We ran r2SCAN+rVV10//rev-vdW-DF2 on SiH2I adsorbed on Si-terminated NbSi2(10-12) precovered with 6.5 Br per nm² (supercell area of 1.53 nm²) (remark: the same calculation in rev-vdW-DF2 missed its lab check on clean surfaces; the surface itself rearranges; the layer rearranges into a higher form than its reference, and a lower one may exist; a bond is so stretched that an adsorbate may be little more than its pieces; the clean surface was searched harder than the layer) and found that its shift in adsorption energy vs. the clean surface (positive if weaker) is 1.51 eV. When an Mo atom dissolved interstitially in amorphous ZrSiO4 (averaged over the lowest-energy site in each cell) is calculated with r²SCAN (remark: not checked against measurements; a learned potential made the glass), the (5+/4+) level relative to the valence band maximum is 1.62 eV, the (4+/3+) level relative to the valence band maximum is 2.02 eV, the (3+/2+) level relative to the valence band maximum is 2.08 eV, the (2+/+) level relative to the valence band maximum is 3.22 eV and the (+/0) level relative to the valence band maximum is 3.40 eV. When the gas-phase reaction Ta(OH)2 → Ta(OH) + OH is calculated with a collision-limit estimate on CCSD(T)//PBE0-D3(BJ) (remark: not checked against measurements; a ground state's spin is unsure; spin-orbit coupling is treated only roughly; a large T1 diagnostic; the program warned about an electronic state), the common logarithm of an upper bound on the high-pressure-limit rate constant in s⁻¹ at 200 °C is -44.1, the common logarithm of an upper bound on the high-pressure-limit rate constant in s⁻¹ at 300 °C is -33.4 and the common logarithm of an upper bound on the high-pressure-limit rate constant in s⁻¹ at 400 °C is -25.9. When the reaction Si-O + NH3 → Si-NH2 + H-O of one molecule with one Si-O bond in amorphous SiOₓ with x = 1.5 (modelled as Si44O66) (at one 1.61 Å bond picked as typical, with the attacked Si bonded to 4 O, and the leaving O to 2 Si at an angle of 165° to the bond) is calculated with transition-state theory on r2SCAN+rVV10 (remark: not checked against measurements; the glass is a bond-switching model; other bonds change too; may be several orders of magnitude too high; no tunnelling or back reaction), the log10 per-bond rate (s⁻¹, equilibrated with 1 bar of gas, 25 °C) is -30.2.